{"formula": "VF2", "sg": "Pbca", "case": "temperature: 300", "xc": "r²SCAN", "remark": "without scattering by spins", "lattice thermal conductivity in its best direction at 300 K by the Boltzmann equation in r2SCAN [W/(m K)]": 10.09, "mean lattice thermal conductivity with one isotope of each element at 300 K by the Boltzmann equation in r2SCAN [W/(m K)]": 8.88, "lattice thermal conductivity along a at 300 K by the Boltzmann equation in r2SCAN [W/(m K)]": 10.09, "lattice thermal conductivity along b at 300 K by the Boltzmann equation in r2SCAN [W/(m K)]": 9.18, "lattice thermal conductivity along c at 300 K by the Boltzmann equation in r2SCAN [W/(m K)]": 7.35}